Calculated properties

Q: What does optB88-vdW on rev-vdW-DF2 geometries give for an ordered monolayer of the alcohol C18H38O (R-OH → RO* + H*, R = octadecyl, H* on a surface anion) on pristine m-WO3(001) (remark: this kind of calculation missed its lab check; at one density or more, protons moved, so the layer isn't quite the equation's product)?
A: The grafting density σ with the lower energy per molecule (tested at 1.84 and 3.69) is 3.69 molecules/nm².

Q: What does r²SCAN+rVV10 give for a polar o-phase (Pca21) ZrO2 (001) film with 12 layers of metal ions and vacuum on both sides (P_s along c, 1 × (F⁻ adsorbed on the + face, F replacing O on the − face) per cell of area 27 Å²) (remark: not checked against measurements)?
A: The average Bader charge on the cations of cation plane 7, counting from the surface with positive polarization charge is 2.68 e, the average Bader charge on the cations of cation plane 8, counting from the surface with positive polarization charge is 2.68 e, the average Bader charge on the cations of cation plane 9, counting from the surface with positive polarization charge is 2.68 e, the average Bader charge on the cations of cation plane 10, counting from the surface with positive polarization charge is 2.68 e, the average Bader charge on the cations of cation plane 11, counting from the surface with positive polarization charge is 2.68 e and the average Bader charge on the cations of cation plane 12, counting from the surface with positive polarization charge is 2.65 e.

Q: What does ωB97M-V/SMD//B3LYP-D4 give for the second intermediate in the aqueous cleavage of the Si-Si bond of Si(SiH3)(OH)2-SiH3 (a cluster model of silicon) by F⁻ with NH4⁺ (3 further explicit waters, etchant at 1 mol/L, its parts already together, associative path; at this point: with the bond broken and a new group on the center)?
A: The IAO-derived charge of the silicon center is 1.56 e, the leaving-silicon IAO charge is -0.22 e and the Wiberg bond index of the newly formed Si–F bond is 0.60.

Q: What does transition-state theory on optB88-vdW//r²SCAN+rVV10 give for the reaction O-H* + Ru(EtCp)2 → O-Ru(EtCp)* + EtCpH (Ru(EtCp)2 = bis(ethylcyclopentadienyl)ruthenium) at a full inhibitor layer of pivalic acid (bound by tBuCOOH + OH* → C5H9O2* + H2O; 2.8 per nm²), less one molecule per cell, on amorphous SiO2 surface with an OH density of 4.1 nm⁻² (in-plane cell area 1.45 nm², pressure of the gas 10 Pa) (remark: not checked against measurements; one patch of a glass that a learned potential made; the separated products may be too high; the slab has a lower form; with estimated vibrations)?
A: The Arrhenius activation energy for desorption of the gaseous product at 250 °C is 1.47 eV and the decadic logarithm of the rate constant for release of the gaseous product from the surface in s⁻¹ at 250 °C is 3.6.

Task: estimate the PBEsol ΔSCF on r²SCAN geometries result for the complex formed by Zn-site Na and O-site S in zincite (zinc oxide) (charge +3, atom: Na with 6 O at 2.17 to 2.51 Å, 4 Zn at 2.64 to 2.77 Å and 1 S at 2.65 Å, part of the defect) (remark: such values missed their lab check, which had only other elements).
Answer: Na 1s XPS chemical shift vs. Na on the Zn site (q = -1) 2.72 eV

Task: estimate the ωB97M-V//ωB97X-D3(BJ) result for Ir(CO)2⁻ formation by gas-phase elimination of atomic Br from IrBr(CO)2⁻ (remark: not checked against measurements).
Answer: energy change on dissociation at 0 K 3.65 eV

Q: What does PBE0-D3(BJ)//ωB97X-D3(BJ) give for the gas-phase dissociative ionization e⁻ + Zr(iPr)Cl3 → Zr(iPr)Cl2⁺ + Cl + 2 e⁻ (remark: not checked against measurements)?
A: The E_th (thermochemical, 0 K) is 11.52 eV.

Task: estimate the HSE06 ΔSCF on r²SCAN+rVV10 geometries result for a Hf atom (bonded to 4 Br, and to 2 N of the surface) of intact adsorbed HfBr4 on amorphous Si3N4 with 4.3 NH2 and 4.3 NH per nm² (coverage 0.86 per nm²) (remark: not checked against measurements; one small patch, and a learned potential made the glass; the surface is metastable, as it has a lower form; at best metastable, as a reacted form is lower; less sure, as electrons probably drifted into a level that the hole pulls down; less sure for a transition metal in a compound).
Answer: Hf 4f7/2 XPS peak shift in binding energy, referenced to Hf with 4 bonded Br neighbours in HfBr4 vapour -2.75 eV